Computed values

[PBE] tetragonal PtNi₂ intermetallic (space group I4/mmm): minimum optical phonon frequency ω_min at the Γ point (imaginary modes negative) = 132.8 cm⁻¹
[PBE] cubic Ba₂BiO₆Ta (space group Fm3̄m): minimum optical phonon frequency ω_min at the Γ point (imaginary modes negative) = -135.6 cm⁻¹